Relaxed structures from a DFT study of AlH2(N(CH3)2) adsorbed on Al/Cu-terminated η2-CuAl(001) (axes b < c < a)

They can include metastable forms and reference structures, such as a clean host or a free molecule. Learned potentials proposed many of the starting structures, and made any amorphous part.

A slab (Al61C2Cu55H8N), relaxed in rev-vdW-DF2 with the first 80 atoms held:
127
Lattice="11.861 0 0 -5.7262 10.3872 0 0 0 27.5" pbc="T T F"
Al 3.222 1.439 6
Cu 5.719 1.651 6.026
Al -0.295 3.516 6
Cu 2.202 3.728 6.026
Al 8.048 5.594 6
Cu -1.315 5.806 6.026
Al 4.531 7.671 6
Cu 7.028 7.883 6.026
Al 1.013 9.749 6
Cu 3.511 9.961 6.026
Al 8.217 1.863 6.053
Al 4.699 3.94 6.053
Al 1.182 6.018 6.053
Al -2.335 8.095 6.053
Al 6.008 10.173 6.053
Cu 1.074 1.818 7.314
Cu 9.417 3.895 7.314
Cu 5.9 5.973 7.314
Cu 2.382 8.05 7.314
Cu -1.135 10.128 7.314
Cu 10.333 1.429 7.399
Cu 6.815 3.507 7.399
Cu 3.298 5.584 7.399
Cu -0.219 7.662 7.399
Cu -3.737 9.739 7.399
Al 5.745 1.694 8.638
Al 2.228 3.772 8.638
Al -1.29 5.849 8.638
Al 7.054 7.926 8.638
Al 3.536 10.004 8.638
Al 2.954 0.985 8.86
Al -0.563 3.063 8.86
Al 7.78 5.14 8.86
Al 4.263 7.217 8.86
Al 0.745 9.295 8.86
Al 0.163 0.276 9.083
Al 8.507 2.353 9.083
Al 4.989 4.431 9.083
Al 1.472 6.508 9.083
Al -2.046 8.586 9.083
Cu 7.436 0.541 10.321
Cu 3.919 2.618 10.321
Cu 0.401 4.696 10.321
Cu -3.116 6.773 10.321
Cu 5.227 8.851 10.321
Cu 4.834 0.152 10.406
Cu 1.317 2.229 10.406
Cu -2.201 4.307 10.406
Cu 6.143 6.384 10.406
Cu 2.625 8.462 10.406
Al 9.552 0.107 11.668
Cu 0.189 0.319 11.694
Al 2.686 0.531 11.72
Al 6.035 2.185 11.668
Cu 8.532 2.397 11.694
Al -0.832 2.608 11.72
Al 2.517 4.262 11.668
Cu 5.015 4.474 11.694
Al 7.512 4.686 11.72
Al -1 6.34 11.668
Cu 1.497 6.551 11.694
Al 3.995 6.763 11.72
Al -4.518 8.417 11.668
Cu -2.02 8.629 11.694
Al 0.477 8.841 11.72
Cu 7.404 0.486 12.982
Cu 3.886 2.564 12.982
Cu 0.369 4.641 12.982
Cu -3.148 6.718 12.982
Cu 5.195 8.796 12.982
Cu 4.802 0.097 13.067
Cu 1.284 2.175 13.067
Cu -2.233 4.252 13.067
Cu 6.111 6.33 13.067
Cu 2.593 8.407 13.067
Al 0.214 0.362 14.305
Al 8.557 2.44 14.305
Al 5.04 4.517 14.305
Al 1.523 6.595 14.305
Al -1.995 8.672 14.305
Al 2.269 3.843 14.523
Al -1.254 5.911 14.543
Al 7.092 8.001 14.528
Al 5.787 1.745 14.553
Al 3.554 10.053 14.58
Al 2.961 1.044 14.744
Al -0.534 3.105 14.739
Al 7.806 5.187 14.742
Al 4.315 7.247 14.743
Al 0.766 9.336 14.726
Cu 10.23 1.306 16.088
Cu 6.753 3.357 16.079
Cu 3.221 5.444 16.068
Cu -0.3 7.539 16.066
Cu -3.813 9.605 16.066
Cu 7.705 0.982 16.215
Cu 4.174 3.05 16.163
Cu 0.668 5.155 16.177
Cu -2.851 7.228 16.181
Cu 5.476 9.297 16.191
Al 0.577 1.01 17.089
Al 5.423 5.123 17.13
Al 1.922 7.274 17.09
Al -1.612 9.326 17.148
Cu -0.458 3.24 17.229
Cu 7.872 5.322 17.231
Cu 4.38 7.337 17.248
Cu 0.839 9.475 17.224
Cu 3.008 1.146 17.262
Al 8.932 3.09 17.294
Al 2.006 3.399 17.307
Al -1.521 5.467 17.306
Al 6.825 7.551 17.308
Al 5.422 1.362 17.439
Al 3.408 9.567 17.518
Al 7.682 1.111 18.687
H 8.512 2.562 18.961
H 6.137 1.707 19.133
H 10.557 1.258 19.447
N 3.222 10.253 19.446
H 1.738 8.802 19.918
C 10.169 0.433 20.061
H 5.222 10.042 20.14
C 2.674 9.202 20.336
H 3.392 8.369 20.436
H 9.954 0.819 21.072
H 2.47 9.618 21.337

A slab (Al61C2Cu55H8N), relaxed in rev-vdW-DF2 with the first 80 atoms held:
127
Lattice="11.861 0 0 -5.7262 10.3872 0 0 0 27.5" pbc="T T F"
Al 3.222 1.439 6
Cu 5.719 1.651 6.026
Al -0.295 3.516 6
Cu 2.202 3.728 6.026
Al 8.048 5.594 6
Cu -1.315 5.806 6.026
Al 4.531 7.671 6
Cu 7.028 7.883 6.026
Al 1.013 9.749 6
Cu 3.511 9.961 6.026
Al 8.217 1.863 6.053
Al 4.699 3.94 6.053
Al 1.182 6.018 6.053
Al -2.335 8.095 6.053
Al 6.008 10.173 6.053
Cu 1.074 1.818 7.314
Cu 9.417 3.895 7.314
Cu 5.9 5.973 7.314
Cu 2.382 8.05 7.314
Cu -1.135 10.128 7.314
Cu 10.333 1.429 7.399
Cu 6.815 3.507 7.399
Cu 3.298 5.584 7.399
Cu -0.219 7.662 7.399
Cu -3.737 9.739 7.399
Al 5.745 1.694 8.638
Al 2.228 3.772 8.638
Al -1.29 5.849 8.638
Al 7.054 7.926 8.638
Al 3.536 10.004 8.638
Al 2.954 0.985 8.86
Al -0.563 3.063 8.86
Al 7.78 5.14 8.86
Al 4.263 7.217 8.86
Al 0.745 9.295 8.86
Al 0.163 0.276 9.083
Al 8.507 2.353 9.083
Al 4.989 4.431 9.083
Al 1.472 6.508 9.083
Al -2.046 8.586 9.083
Cu 7.436 0.541 10.321
Cu 3.919 2.618 10.321
Cu 0.401 4.696 10.321
Cu -3.116 6.773 10.321
Cu 5.227 8.851 10.321
Cu 4.834 0.152 10.406
Cu 1.317 2.229 10.406
Cu -2.201 4.307 10.406
Cu 6.143 6.384 10.406
Cu 2.625 8.462 10.406
Al 9.552 0.107 11.668
Cu 0.189 0.319 11.694
Al 2.686 0.531 11.72
Al 6.035 2.185 11.668
Cu 8.532 2.397 11.694
Al -0.832 2.608 11.72
Al 2.517 4.262 11.668
Cu 5.015 4.474 11.694
Al 7.512 4.686 11.72
Al -1 6.34 11.668
Cu 1.497 6.551 11.694
Al 3.995 6.763 11.72
Al -4.518 8.417 11.668
Cu -2.02 8.629 11.694
Al 0.477 8.841 11.72
Cu 7.404 0.486 12.982
Cu 3.886 2.564 12.982
Cu 0.369 4.641 12.982
Cu -3.148 6.718 12.982
Cu 5.195 8.796 12.982
Cu 4.802 0.097 13.067
Cu 1.284 2.175 13.067
Cu -2.233 4.252 13.067
Cu 6.111 6.33 13.067
Cu 2.593 8.407 13.067
Al 0.214 0.362 14.305
Al 8.557 2.44 14.305
Al 5.04 4.517 14.305
Al 1.523 6.595 14.305
Al -1.995 8.672 14.305
Al 5.776 1.76 14.524
Al 2.263 3.837 14.54
Al -1.25 5.911 14.53
Al 7.099 7.997 14.526
Al 3.571 10.078 14.53
Al 2.971 1.028 14.737
Al -0.538 3.104 14.747
Al 7.818 5.181 14.746
Al 0.741 9.343 14.728
Al 4.323 7.252 14.776
Cu 7.682 0.976 16.149
Cu 10.29 1.26 16.088
Cu 6.73 3.364 16.055
Cu 3.216 5.452 16.087
Cu -0.297 7.509 16.067
Cu 5.454 9.279 16.116
Cu -3.858 9.618 16.078
Cu 4.167 3.056 16.171
Cu 0.671 5.13 16.195
Cu -2.857 7.203 16.176
Al 8.932 3.044 17.1
Al 5.41 5.131 17.129
Al -1.639 9.302 17.08
Cu 3.036 1.128 17.223
Cu -0.474 3.184 17.24
Al 1.906 7.245 17.165
Cu 0.802 9.448 17.223
Al 5.514 1.307 17.301
Al 1.955 3.303 17.276
Cu 7.874 5.272 17.25
Al -1.521 5.438 17.295
Cu 4.37 7.385 17.314
Al 6.826 7.508 17.287
Al 3.241 9.67 17.382
Al 0.519 0.834 17.5
H 3.72 10.013 18.99
Al 5.118 8.961 19.182
N 0.197 0.132 19.343
H -3.816 9.249 19.446
H 10.533 1.574 19.728
C -4.288 10.06 20.021
H 2.167 0.499 20.107
C -0.43 1.165 20.211
H 0.276 1.994 20.389
H 4.981 8.387 20.671
H -4.524 9.684 21.031
H 11.147 0.728 21.184

A slab (Al61C2Cu55H8N), relaxed in rev-vdW-DF2 with the first 80 atoms held:
127
Lattice="11.861 0 0 -5.7262 10.3872 0 0 0 27.5" pbc="T T F"
Al 3.222 1.439 6
Cu 5.719 1.651 6.026
Al -0.295 3.516 6
Cu 2.202 3.728 6.026
Al 8.048 5.594 6
Cu -1.315 5.806 6.026
Al 4.531 7.671 6
Cu 7.028 7.883 6.026
Al 1.013 9.749 6
Cu 3.511 9.961 6.026
Al 8.217 1.863 6.053
Al 4.699 3.94 6.053
Al 1.182 6.018 6.053
Al -2.335 8.095 6.053
Al 6.008 10.173 6.053
Cu 1.074 1.818 7.314
Cu 9.417 3.895 7.314
Cu 5.9 5.973 7.314
Cu 2.382 8.05 7.314
Cu -1.135 10.128 7.314
Cu 10.333 1.429 7.399
Cu 6.815 3.507 7.399
Cu 3.298 5.584 7.399
Cu -0.219 7.662 7.399
Cu -3.737 9.739 7.399
Al 5.745 1.694 8.638
Al 2.228 3.772 8.638
Al -1.29 5.849 8.638
Al 7.054 7.926 8.638
Al 3.536 10.004 8.638
Al 2.954 0.985 8.86
Al -0.563 3.063 8.86
Al 7.78 5.14 8.86
Al 4.263 7.217 8.86
Al 0.745 9.295 8.86
Al 0.163 0.276 9.083
Al 8.507 2.353 9.083
Al 4.989 4.431 9.083
Al 1.472 6.508 9.083
Al -2.046 8.586 9.083
Cu 7.436 0.541 10.321
Cu 3.919 2.618 10.321
Cu 0.401 4.696 10.321
Cu -3.116 6.773 10.321
Cu 5.227 8.851 10.321
Cu 4.834 0.152 10.406
Cu 1.317 2.229 10.406
Cu -2.201 4.307 10.406
Cu 6.143 6.384 10.406
Cu 2.625 8.462 10.406
Al 9.552 0.107 11.668
Cu 0.189 0.319 11.694
Al 2.686 0.531 11.72
Al 6.035 2.185 11.668
Cu 8.532 2.397 11.694
Al -0.832 2.608 11.72
Al 2.517 4.262 11.668
Cu 5.015 4.474 11.694
Al 7.512 4.686 11.72
Al -1 6.34 11.668
Cu 1.497 6.551 11.694
Al 3.995 6.763 11.72
Al -4.518 8.417 11.668
Cu -2.02 8.629 11.694
Al 0.477 8.841 11.72
Cu 7.404 0.486 12.982
Cu 3.886 2.564 12.982
Cu 0.369 4.641 12.982
Cu -3.148 6.718 12.982
Cu 5.195 8.796 12.982
Cu 4.802 0.097 13.067
Cu 1.284 2.175 13.067
Cu -2.233 4.252 13.067
Cu 6.111 6.33 13.067
Cu 2.593 8.407 13.067
Al 0.214 0.362 14.305
Al 8.557 2.44 14.305
Al 5.04 4.517 14.305
Al 1.523 6.595 14.305
Al -1.995 8.672 14.305
Al 2.267 3.836 14.526
Al -1.254 5.912 14.544
Al 7.095 7.988 14.532
Al 3.57 10.076 14.531
Al 5.769 1.751 14.557
Al 2.952 1.039 14.728
Al -0.535 3.112 14.74
Al 7.805 5.184 14.744
Al 4.302 7.254 14.739
Al 0.813 9.338 14.782
Cu 10.233 1.31 16.052
Cu 6.756 3.348 16.083
Cu 3.208 5.449 16.054
Cu -0.295 7.533 16.082
Cu -3.819 9.597 16.069
Cu 7.658 0.99 16.165
Cu 4.173 3.06 16.17
Cu 0.653 5.137 16.179
Cu -2.84 7.221 16.193
Cu 5.492 9.281 16.162
Al 0.556 0.983 17.124
Al 5.423 5.15 17.069
Al 1.899 7.228 17.129
Al -1.583 9.369 17.096
Cu 3.005 1.153 17.215
Cu -0.476 3.211 17.236
Cu 7.88 5.286 17.236
Cu 4.362 7.356 17.245
Al 1.996 3.388 17.306
Al -1.54 5.417 17.297
Al 6.831 7.535 17.308
Cu 0.865 9.483 17.313
Al 3.337 9.592 17.285
Al 8.892 2.975 17.38
Al 5.456 1.417 17.5
H 8.576 2.326 18.955
Al 7.736 0.822 19.132
N 5.959 1.625 19.405
H 6.587 3.659 19.365
H -0.564 10.105 19.941
C 5.965 2.989 19.974
H 4.937 3.394 20.008
C 5.139 0.76 20.293
H 4.089 1.1 20.301
H 8.274 0.281 20.543
H 6.368 2.976 21.002
H 5.538 0.792 21.32

A slab (Al61C2Cu55H8N), relaxed in rev-vdW-DF2 with the first 80 atoms held:
127
Lattice="11.861 0 0 -5.7262 10.3872 0 0 0 27.5" pbc="T T F"
Al 3.222 1.439 6
Cu 5.719 1.651 6.026
Al -0.295 3.516 6
Cu 2.202 3.728 6.026
Al 8.048 5.594 6
Cu -1.315 5.806 6.026
Al 4.531 7.671 6
Cu 7.028 7.883 6.026
Al 1.013 9.749 6
Cu 3.511 9.961 6.026
Al 8.217 1.863 6.053
Al 4.699 3.94 6.053
Al 1.182 6.018 6.053
Al -2.335 8.095 6.053
Al 6.008 10.173 6.053
Cu 1.074 1.818 7.314
Cu 9.417 3.895 7.314
Cu 5.9 5.973 7.314
Cu 2.382 8.05 7.314
Cu -1.135 10.128 7.314
Cu 10.333 1.429 7.399
Cu 6.815 3.507 7.399
Cu 3.298 5.584 7.399
Cu -0.219 7.662 7.399
Cu -3.737 9.739 7.399
Al 5.745 1.694 8.638
Al 2.228 3.772 8.638
Al -1.29 5.849 8.638
Al 7.054 7.926 8.638
Al 3.536 10.004 8.638
Al 2.954 0.985 8.86
Al -0.563 3.063 8.86
Al 7.78 5.14 8.86
Al 4.263 7.217 8.86
Al 0.745 9.295 8.86
Al 0.163 0.276 9.083
Al 8.507 2.353 9.083
Al 4.989 4.431 9.083
Al 1.472 6.508 9.083
Al -2.046 8.586 9.083
Cu 7.436 0.541 10.321
Cu 3.919 2.618 10.321
Cu 0.401 4.696 10.321
Cu -3.116 6.773 10.321
Cu 5.227 8.851 10.321
Cu 4.834 0.152 10.406
Cu 1.317 2.229 10.406
Cu -2.201 4.307 10.406
Cu 6.143 6.384 10.406
Cu 2.625 8.462 10.406
Al 9.552 0.107 11.668
Cu 0.189 0.319 11.694
Al 2.686 0.531 11.72
Al 6.035 2.185 11.668
Cu 8.532 2.397 11.694
Al -0.832 2.608 11.72
Al 2.517 4.262 11.668
Cu 5.015 4.474 11.694
Al 7.512 4.686 11.72
Al -1 6.34 11.668
Cu 1.497 6.551 11.694
Al 3.995 6.763 11.72
Al -4.518 8.417 11.668
Cu -2.02 8.629 11.694
Al 0.477 8.841 11.72
Cu 7.404 0.486 12.982
Cu 3.886 2.564 12.982
Cu 0.369 4.641 12.982
Cu -3.148 6.718 12.982
Cu 5.195 8.796 12.982
Cu 4.802 0.097 13.067
Cu 1.284 2.175 13.067
Cu -2.233 4.252 13.067
Cu 6.111 6.33 13.067
Cu 2.593 8.407 13.067
Al 0.214 0.362 14.305
Al 8.557 2.44 14.305
Al 5.04 4.517 14.305
Al 1.523 6.595 14.305
Al -1.995 8.672 14.305
Al 5.783 1.758 14.537
Al 2.264 3.853 14.541
Al 3.587 10.08 14.534
Al -1.246 5.879 14.576
Al 7.07 7.983 14.561
Al -0.507 3.099 14.747
Al 7.799 5.172 14.72
Al 2.987 1.043 14.761
Al 4.269 7.287 14.754
Al 0.779 9.348 14.753
Cu 6.731 3.375 16.034
Cu 10.25 1.312 16.081
Cu 3.235 5.457 16.079
Cu -2.857 7.203 16.102
Cu -0.301 7.529 16.079
Cu -3.82 9.605 16.077
Cu 7.714 1.005 16.192
Cu 4.183 3.083 16.195
Cu 5.523 9.303 16.226
Cu 0.65 5.187 16.251
Al -1.598 9.358 17.035
Al 0.594 1.04 17.11
Al 8.949 3.145 17.117
Al 5.454 5.187 17.148
Al 1.932 7.26 17.101
Cu -0.485 3.277 17.242
Cu 7.867 5.293 17.186
Cu 0.859 9.476 17.248
Cu 3.049 1.171 17.266
Al 5.533 1.34 17.325
Al 1.993 3.418 17.321
Cu 4.408 7.388 17.263
Al 3.336 9.631 17.315
Al 6.916 7.617 17.506
Al -1.499 5.614 17.569
H 7.538 7.751 19.16
Al 8.148 6.082 19.408
H -1.597 8.258 19.406
N -1.726 6.134 19.497
H -0.082 7.453 19.885
C -1.182 7.416 19.983
H -1.663 4.082 20.08
H -0.147 4.976 20.356
C -1.248 5.052 20.394
H 7.581 5.683 20.846
H -1.449 7.568 21.044
H -1.559 5.247 21.434

A slab (Al61C2Cu55H8N), relaxed in rev-vdW-DF2 with the first 80 atoms held:
127
Lattice="11.861 0 0 -5.7262 10.3872 0 0 0 27.5" pbc="T T F"
Al 3.222 1.439 6
Cu 5.719 1.651 6.026
Al -0.295 3.516 6
Cu 2.202 3.728 6.026
Al 8.048 5.594 6
Cu -1.315 5.806 6.026
Al 4.531 7.671 6
Cu 7.028 7.883 6.026
Al 1.013 9.749 6
Cu 3.511 9.961 6.026
Al 8.217 1.863 6.053
Al 4.699 3.94 6.053
Al 1.182 6.018 6.053
Al -2.335 8.095 6.053
Al 6.008 10.173 6.053
Cu 1.074 1.818 7.314
Cu 9.417 3.895 7.314
Cu 5.9 5.973 7.314
Cu 2.382 8.05 7.314
Cu -1.135 10.128 7.314
Cu 10.333 1.429 7.399
Cu 6.815 3.507 7.399
Cu 3.298 5.584 7.399
Cu -0.219 7.662 7.399
Cu -3.737 9.739 7.399
Al 5.745 1.694 8.638
Al 2.228 3.772 8.638
Al -1.29 5.849 8.638
Al 7.054 7.926 8.638
Al 3.536 10.004 8.638
Al 2.954 0.985 8.86
Al -0.563 3.063 8.86
Al 7.78 5.14 8.86
Al 4.263 7.217 8.86
Al 0.745 9.295 8.86
Al 0.163 0.276 9.083
Al 8.507 2.353 9.083
Al 4.989 4.431 9.083
Al 1.472 6.508 9.083
Al -2.046 8.586 9.083
Cu 7.436 0.541 10.321
Cu 3.919 2.618 10.321
Cu 0.401 4.696 10.321
Cu -3.116 6.773 10.321
Cu 5.227 8.851 10.321
Cu 4.834 0.152 10.406
Cu 1.317 2.229 10.406
Cu -2.201 4.307 10.406
Cu 6.143 6.384 10.406
Cu 2.625 8.462 10.406
Al 9.552 0.107 11.668
Cu 0.189 0.319 11.694
Al 2.686 0.531 11.72
Al 6.035 2.185 11.668
Cu 8.532 2.397 11.694
Al -0.832 2.608 11.72
Al 2.517 4.262 11.668
Cu 5.015 4.474 11.694
Al 7.512 4.686 11.72
Al -1 6.34 11.668
Cu 1.497 6.551 11.694
Al 3.995 6.763 11.72
Al -4.518 8.417 11.668
Cu -2.02 8.629 11.694
Al 0.477 8.841 11.72
Cu 7.404 0.486 12.982
Cu 3.886 2.564 12.982
Cu 0.369 4.641 12.982
Cu -3.148 6.718 12.982
Cu 5.195 8.796 12.982
Cu 4.802 0.097 13.067
Cu 1.284 2.175 13.067
Cu -2.233 4.252 13.067
Cu 6.111 6.33 13.067
Cu 2.593 8.407 13.067
Al 0.214 0.362 14.305
Al 8.557 2.44 14.305
Al 5.04 4.517 14.305
Al 1.523 6.595 14.305
Al -1.995 8.672 14.305
Al 5.794 1.765 14.515
Al 2.275 3.834 14.518
Al -1.258 5.921 14.518
Al 7.092 8.004 14.515
Al 3.566 10.055 14.58
Al 2.985 1.033 14.74
Al 7.807 5.19 14.74
Al 4.308 7.242 14.733
Al 0.745 9.347 14.733
Al -0.537 3.107 14.761
Cu 10.25 1.289 16.142
Cu 6.737 3.366 16.053
Cu 0.652 5.121 16.142
Cu 3.203 5.441 16.067
Cu -0.298 7.509 16.067
Cu -3.822 9.602 16.053
Cu 7.719 0.958 16.173
Cu 4.176 3.056 16.166
Cu -2.857 7.21 16.166
Cu 5.456 9.3 16.173
Al 5.405 5.14 17.107
Al 1.906 7.243 17.131
Al -1.625 9.292 17.107
Cu 3.074 1.132 17.238
Cu 7.851 5.316 17.238
Cu 4.35 7.366 17.219
Cu 0.833 9.443 17.219
Al 0.638 0.895 17.345
Al 5.533 1.302 17.277
Al 8.819 3.068 17.345
Cu -0.467 3.226 17.268
Al 1.971 3.335 17.279
Al -1.549 5.414 17.279
Al 6.813 7.551 17.277
Al 3.317 9.633 17.548
Al 10.381 1.51 18.756
H 0.09 0.662 18.98
H 8.88 2.477 18.98
N 3.711 10.301 19.411
H 7.548 0.874 19.652
H 5.464 9.109 19.652
C 8.207 0.184 20.194
C 4.543 9.353 20.194
H 3.986 8.416 20.367
H 1.928 9.632 20.367
H 8.463 0.629 21.171
H 4.808 9.793 21.171
